Computed values

splitting of chemisorbed CHNH into adsorbed CNH and a hydrogen adatom on Al-terminated Al3Ta(110) by harmonic transition-state theory on optB88-vdW//rev-vdW-DF2 (remark: the same calculation in rev-vdW-DF2 missed its lab check on barriers) → log10 of the rate constant of the forward reaction in s⁻¹ at 200 °C -1.7, log10 of the rate constant of the forward reaction in s⁻¹ at 300 °C 0.9, log10 of the rate constant of the forward reaction in s⁻¹ at 400 °C 2.7, log10 of the backward rate constant in site⁻¹ s⁻¹ at 300 °C and unit coverages 8.0
the reaction CH3C(CH2)(O)C(CH2)CH2* + O* → CH3C(CH2)(O)C(CH)CH2* + OH* on Ru(10-11) by harmonic transition-state theory on RPBE//rev-vdW-DF2 → log10 of the forward rate constant in s⁻¹ at 200 °C, per site at unit coverages -2.7, log10 of the forward rate constant in s⁻¹ at 300 °C, per site at unit coverages 0.0, log10 of the forward rate constant in s⁻¹ at 400 °C, per site at unit coverages 2.0, log10 of the backward rate constant in site⁻¹ s⁻¹ at 300 °C and unit coverages 2.7
the reaction CH3N* → CH3* + N* on Si-terminated Mo3Si(110) by harmonic transition-state theory on optB88-vdW//rev-vdW-DF2 (remark: the same calculation in rev-vdW-DF2 missed its lab check on barriers) → log10 of the rate constant of the forward reaction in s⁻¹ at 200 °C -5.2, log10 of the rate constant of the forward reaction in s⁻¹ at 300 °C -2.0, log10 of the rate constant of the forward reaction in s⁻¹ at 400 °C 0.3, log10 of the backward rate constant in site⁻¹ s⁻¹ at 300 °C and unit coverages -1.7
CH3OH(ads) → CH3(ads) + OH(ads) on Br-covered Mo(110), initial Br coverage 6.2 atoms nm⁻², in-plane cell area 1.12 nm² by harmonic transition-state theory on rev-vdW-DF2 (remark: this method missed its lab check on clean surfaces' barriers; a structure isn't fully relaxed) → log10 of the rate constant of the forward reaction in s⁻¹ at 200 °C -0.4, log10 of the rate constant of the forward reaction in s⁻¹ at 300 °C 2.0, log10 of the rate constant of the forward reaction in s⁻¹ at 400 °C 3.8, log10 of the backward rate constant in site⁻¹ s⁻¹ at 300 °C and unit coverages -10.6, log10 of the reactive uptake coefficient at 300 °C, excluding site blocking by the layer -7.9